{"compound": "trigonal SnGe₂Te₃", "space_group": "P3m1", "system": "two-dimensional crystal, 2 ML", "method": "r2SCAN+rVV10", "mean distance to the nearest neighbour [Å]": 2.844, "height between the outermost atoms [Å]": 20.65, "mean spacing of the layers [Å]": 11.41}